Simulation summary

We ran r2SCAN on PbAuPr(0001) [P6$_3$/mmc] (remark: perhaps lowered by a distortion) and found that its γ$_{surf}$ is 0.80 J/m².

When Cd$_2$GeSiP$_4$ [I-4] (elements: metals) is calculated with r²SCAN+rVV10, the lowest antisite pair formation energy is 0.03 eV.

We ran r2SCAN on La$_4$SiO$_2$ [I4/mmm] and found that its rigidity modulus is 43 GPa and its modulus of elasticity is 108 GPa.

When GaAl3N4 [Pm] is calculated with HSE06, the smallest HSE06 direct gap between the first and second conduction bands near the band edge (up to 5 eV) is 1.82 eV.

When gadolinium tantalate [P2/c] is calculated with a search for hops corrected in HSE06 (with a learned potential, which alone relaxed some or all structures), the energy barrier for interstitial hydrogen migration in three dimensions with the HSE06 hybrid functional is 1.026 eV.

When BiDy$_3$O$_3$ [C2/m] is calculated with G₀W₀@r²SCAN (remark: 4f levels left out), the calculated G0W0 band gap is 1.06 eV.

When Zr$_3$CoBa$_2$F$_{20}$ [P1] is calculated with PBE0, the calculated band-gap energy is 3.75 eV.

When SnCdCs$_2$O$_4$ [I-4] is calculated with HSE06, the calculated band-gap energy is 3.41 eV.